formula  case  functional  remark  result
a free-standing (011) film of 8 cation layers cut from polar orthorhombic (Pca21) HfO2  polar axis c, with 3 H2O taken up on each face and 1 × (H⁺ taken off on the positive face and H⁺ added on the negative face) per 37 Å² cell  r2SCAN+rVV10  not checked against measurements  mean bond length in cation layer 1 (counted from the polarization's positive face) 2.106 Å; mean bond length in cation layer 2 (counted from the polarization's positive face) 2.140 Å; mean bond length in cation layer 3 (counted from the polarization's positive face) 2.130 Å; mean bond length in cation layer 4 (counted from the polarization's positive face) 2.132 Å; mean bond length in cation layer 5 (counted from the polarization's positive face) 2.131 Å; mean bond length in cation layer 6 (counted from the polarization's positive face) 2.131 Å
free-standing Hf<sub>0.5</sub>Zr<sub>0.5</sub>O<sub>2</sub> slab (parent phase: monoclinic P21/c, orientation: (011), cation layers: 7)  Hf and Zr in alternate planes, bare  r2SCAN+rVV10  not checked against measurements  mean bond length in cation layer 1 (counted from the face with the higher vacuum level) 2.055 Å; mean bond length in cation layer 2 (counted from the face with the higher vacuum level) 2.119 Å; mean bond length in cation layer 3 (counted from the face with the higher vacuum level) 2.135 Å; mean bond length in cation layer 4 (counted from the face with the higher vacuum level) 2.137 Å; mean bond length in cation layer 5 (counted from the face with the higher vacuum level) 2.132 Å; mean bond length in cation layer 6 (counted from the face with the higher vacuum level) 2.131 Å
freestanding (001)-oriented ZrO<sub>2</sub> thin film 6 cation layers thick, cut from the ferroelectric orthorhombic Pca2_1 phase  polar axis c, at +3% biaxial strain, with 1 × (OH⁻ added on the positive face and H⁺ added on the negative face) per 28 Å² cell  r2SCAN+rVV10  not checked against measurements  mean bond length in cation layer 1 (counted from the polarization's positive face) 2.104 Å; mean bond length in cation layer 2 (counted from the polarization's positive face) 2.177 Å; mean bond length in cation layer 3 (counted from the polarization's positive face) 2.170 Å; mean bond length in cation layer 4 (counted from the polarization's positive face) 2.170 Å; mean bond length in cation layer 5 (counted from the polarization's positive face) 2.146 Å; mean bond length in cation layer 6 (counted from the polarization's positive face) 2.124 Å